Calculated properties

crystal, symmetry, theory, result
BiO, R-3m, r2SCAN+rVV10, share of sunlight that a flat surface absorbs 51 %; plasmonic quality −ε1/ε2 at 633 nm 0.00; reflectance at 633 nm 35 %
ScRh5P, P4/mmm, r²SCAN, share of sunlight that a flat surface absorbs 37 %; plasmonic quality −ε1/ε2 at 450 nm 0.29; reflectance at 450 nm 63 %; contrast of the reflectance between polarisations at 450 nm 4 points
Ta4O5, Cmmm, r2SCAN+rVV10, share of sunlight that a flat surface absorbs 57 %; plasmonic quality −ε1/ε2 at 633 nm 0.00; reflectance at 633 nm 43 %
L11 PtCu, "R3̄m, No. 166", r2SCAN+rVV10, share of sunlight that a flat surface absorbs 28 %
hexagonal Mg₆AuGa₂, "P6̄, No. 174", r²SCAN, share of sunlight that a flat surface absorbs 25 %; plasmonic quality −ε1/ε2 at 300 nm 2.16; reflectance at 300 nm 77 %; transmittance of daylight through a film 10 nm thick 13 %; contrast of the reflectance between polarisations at 300 nm 1 points; ratio of the second-greatest to the greatest of the three principal plasma energies 0.78
hexagonal BeTi₂N₃, "P6₃mc, No. 186", r2SCAN+rVV10, share of sunlight that a flat surface absorbs 60 %; plasmonic quality −ε1/ε2 at 633 nm 0.00; reflectance at 633 nm 34 %
tetragonal Nb₄WRe₂Ru, "I4/mmm, No. 139", r²SCAN, share of sunlight that a flat surface absorbs 37 %; plasmonic quality −ε1/ε2 at 633 nm 0.00; reflectance at 633 nm 62 %; transmittance of daylight through a film 10 nm thick 12 %; contrast of the reflectance between polarisations at 633 nm 3 points; mean ε2 of the transitions between bands from 800 to 2500 nm 46.5
AgIrO3, Cmcm, r²SCAN, share of sunlight that a flat surface absorbs 63 %; plasmonic quality −ε1/ε2 at 633 nm 0.00; reflectance at 633 nm 32 %; transmittance of daylight through a film 10 nm thick 63 %